| Compound | Space group | Case | experiment | Functional | Remark | Result |
|---|---|---|---|---|---|---|
| tetragonal Ti₂WGa₂ | P4/mbm, #127 | - | - | TM | - | formation enthalpy -0.4 eV atom⁻¹ |
| La3Co2Sn7 | P2/m | neutral O interstitial, 24-atom cell | - | DFT-r2SCAN | - | largest atomic shift in the host crystal 0.539 Å |
| CuAl2-type diiron boride | - | lead replacing iron (Pb_Fe), on 1 of 16 sublattice sites | - | DFT-HSE06 | - | N(E) within ~0.4 eV of E_F 0.277 states/eV per atom; spin polarization ratio near the Fermi energy -25.08 %; net μ_spin per cell 39.57 μB; largest atomic spin magnetic moment 3.012 μB |
| orthorhombic Nb₅Ru₆Pd(001) surface | Immm, #71 | film thickness 19.1 Å | - | DFT (LDA) | doubtful: it includes the strain energy of another functional's geometry | surface energy σ 3.0 J/m² |
| Cd2Hg2ZnSe5 | Cm | - | - | Stillinger-Weber (force field) | - | K_0 55 GPa |
| triclinic ZnCd₅B₂P₂O₁₄ | P1, #1 | - | - | DFT-PBEsol | - | electron band mass 0.41 mₑ |
| Y2Ni6B | Fm-3m | (111) surface, 13.4 Å film | - | MACE-MPA-0 (machine-learned potential) | - | surface energy σ 1.4 J/m² |
| rhombohedral Na₂SrPbCl₆ | R3, #146 | neutral sodium antisite on the strontium site (Na_Sr), 40 atoms/cell | - | DFT-r2SCAN | - | net μ_spin per cell 1 μB; largest atomic spin magnetic moment 0.078 μB |
| tetragonal tantalum disulfide | P4₂/mnm, #136 | - | TaS2 (trigonal): density 7.1 g/cm³ (powder, pyknometric) | DFT-r2SCAN | - | length of lattice vector a 6.003 Å; unit cell dimension c 3.355 Å; volumetric mass density 6.732 g/cm^3; average nearest-neighbor distance 2.417 Å; mean nearest-neighbour (NN) distance of tantalum for a coordination number of 6 2.446 Å |
| ceria (CeO₂) | - | tungsten replacing cerium (W_Ce), on 1 of 16 sublattice sites | - | vdW-DF-cx+U+SOC | doubtful: the moment doesn't fit the electron count, so bands are partly filled on this k-mesh | net μ_spin per cell 1.685 μB; largest atomic spin magnetic moment 0.750 μB; maximum on-site orbital magnetic moment (absolute value) 0.139 μB |
| monoclinic Nb₃CoSb | P2₁/m, #11 | - | - | DFT-HSE06 | - | average volume per atom 18 Å³ per atom |
| CaRh4P3 | P4/mmm | Fe substituting for Rh, 1 in 16 | - | TM | - | N(E) within ~0.4 eV of E_F 0.356 states/eV per atom |
| K2Ca2SbBi | P4mm | neutral K vacancy (next to 1 Sb), 24-atom cell, from the pure elements | - | DFT (LDA) | doubtful: it includes the strain energy of another functional's geometry | E_form 2.3 eV |
| tetragonal CaCuO₂ | P4/mmm, #123 | phosphorus replacing oxygen (P_O), on 1 of 16 sublattice sites | - | DFT-r2SCAN | - | N(E) within ~0.4 eV of E_F 0.279 states/eV per atom |
| monoclinic Zr₃Ni₂Si₄ | C2/m, #12 | neutral vacant silicon site (Vac_Si) (4-fold site), 27-site supercell, all Δμ = 0 relative to the elemental phases | - | rMS-RPBEl | doubtful: it includes the strain energy of another functional's geometry | E_form 3.1 eV |
| zinc blende beryllium selenide | - | phosphorus replacing beryllium (P_Be), on 1 of 27 sublattice sites | - | TM | doubtful: it includes the strain energy of another functional's geometry | substitutional energy 5.2 eV |
| monoclinic ordered Hf₀.₄Zr₀.₆Se₂ | C2/m, #12 | 2D slab, number of layers: 1 | - | HSE06+D3 | - | average nearest-neighbor distance 2.672 Å; thickness d from the bottommost to the topmost atom 3.151 Å; length of lattice vector a 3.766 Å; b-axis length 32.61 Å |
| hexagonal Zr₂CrTi₃ | P6₃/mmc, #194 | - | - | PET-OMat-S (machine-learned potential) | - | formation enthalpy 0.1 eV atom⁻¹ |
| monoclinic Ag₂ZnSiO₄ | Pc, #7 | selenium replacing zinc (Se_Zn), on 1 of 4 sublattice sites | - | TPSSh | - | calculated maximum gap around the Fermi energy 1.512 eV; calculated electronic gap between occupied and empty levels 1.512 eV |
| CaYSeS | R3m | neutral Se vacancy, 28-atom cell, from the pure elements | - | DFT-PBEsol | - | E_form 4.3 eV |
| LaNi4Si | Cmmm | Zr substituting for La, 1 in 6 | - | DFT-r2SCAN | - | substitutional energy -0.2 eV |
| triclinic Cd₃Hg₂ZnSbSe₅ | P1, #1 | intermediate defect pair | - | r²SCAN+D3(BJ) | doubtful: it includes the strain energy of another functional's geometry | pair interaction energy (negative = attractive) -0.451 eV |
| orthorhombic iron monoboride | Cmcm, #63 | lithium replacing iron (Li_Fe), on 1 of 12 sublattice sites | - | DFT-PBEsol | - | substitutional energy 0.5 eV |
| orthorhombic Ir₃B₂ | Fdd2, #43 | neutral helium interstitial (Heᵢ), 30 atoms/cell | - | DFT (LDA) | - | N(E) within ~0.4 eV of E_F 0.554 states/eV per atom |